Simulation summary

According to GGA-PBEsol, the aluminum tin telluride Al2SnTe (No. 122) has a second-order elastic constant C33 of 67.84 GPa, a second-order elastic constant C44 of 29.23 GPa, a highest zone-center phonon frequency of the computed cell of 333.6 cm^-1, a VRH Poisson's ratio of 0.282, a longitudinal wave velocity of the polycrystalline aggregate of 4.286 km/s and a vt (polycrystal) of 2.360 km/s.
At the optB88-vdW level, Mg2Cd2STe3 (Pm) shows a computed widest gap in the density of states around EF of 0.931 eV and a computed highest occupied to lowest unoccupied eigenvalue gap of 0.931 eV.
According to r²SCAN, the (001) surface of Ti3Zn2O (P4132) (10.1 Å film) has a density of states N(E) averaged over approximately EF ± 0.2 eV of 0.798 states/eV per atom.
At the r²SCAN+rVV10 level, the Y-Pt-Cu compound Y2Pt5Cu5 (No. 47) shows a density of states N(E) averaged over approximately EF ± 0.4 eV of 0.365 states/eV per atom.
According to HSE, a neutral Te-on-Pd antisite in Li2PdTeO6 (R3) (40-atom cell) has an average nearest-neighbor outward relaxation at the defect site of 0.127 Å and a maximum displacement of a host atom from its unrelaxed position of 0.384 Å.
According to DFT-LDA, the neutral Sc vacancy (V_Sc) (site 2 of 2) in scandium aluminum nitride ScAl2N3 (No. 156) (simulation box of 48 atoms) (remark: doubtful) has a total magnetic moment per cell of 3 μB.
At the r²SCAN level, the (100) facet of niobium rhodium arsenide NbRhAs2 (No. 62) (t_film = 8.5 Å) shows a density of states N(E) averaged over approximately EF ± 0.2 eV of 0.611 states/eV per atom.
According to optPBE-vdW, the calcium copper oxide Ca3Cu2O5 (No. 71) (remark: doubtful: it includes the strain energy of another functional's geometry) has a formation energy per atom of -2.24 eV/atom.